Computed values

Within HSE06 hybrid DFT, Ba on Hf's site next to W on Hf's site in monoclinic HfO2 [P21/c] (charge +1, spin 1/2, about C1 symmetry, nucleus: W with 7 O at 1.79 to 2.25 Å, part of the defect, 4.68 Å from the atom with the most spin) (remark: a lower, rearranged state exists) is found to have a Voronoi atomic spin population ρ of 0.000 electrons.